1. V_O defect in the vicinity of the interface between Al2O3 and the In-terminated (001) surface of InAs, 0.4 Å into the amorphous Al2O3 from interface 1, the upper cation-terminated (001) face of InAs against Al2O3: HISS (remark: one site in one model; one charge is only metastable; includes a wider rearrangement of the stack; a lower structure may be missing; the same calculation in HSE06 missed its lab check) thermodynamic charge-state transition energy (+2/+1) from the valence band top of InAs 0.88 eV, thermodynamic charge-state transition energy (+2/0) from the valence band top of InAs 0.85 eV